First-principles data

trigonal Ag2Zn (P-3m1, No. 164) was studied in DFT-r2SCAN, where its n(Ag 4d) per atom summed over filled states equals 9.9, its normalized first moment of the occupied Ag 4d projected density of states about E_F equals -5.00 eV, its n(Zn 3d) per atom summed over filled states equals 10 and its normalized first moment of the occupied Zn 3d projected density of states about E_F equals -7.63 eV.